rhombohedral Cs2Ni3PdF12 (R-3m) / r2SCAN+U / magnetisation 0.084 T
monoclinic K2InNpCl6 (C2/m) / r2SCAN+U / magnetisation 0.14 T
orthorhombic CrCoNiRh (Pmmm) / r²SCAN / magnetisation 0.061 T / spin polarisation at Fermi level 86 %
UPuO4 (R-3m) / r2SCAN+U / magnetisation 0.87 T
monoclinic Cs(BF4)2 (C2/m) / r²SCAN / magnetisation 0.064 T
orthorhombic Fe2Pd3Pt3 (Pmmm) / r²SCAN / magnetisation 0.94 T / spin polarisation at Fermi level -44 %
tetragonal Y5GaAl2 (I4/mcm) / r²SCAN / magnetisation 0.060 T / spin polarisation at Fermi level 7 %
orthorhombic NbP2O7 (Pca21) / r²SCAN / magnetisation 0.080 T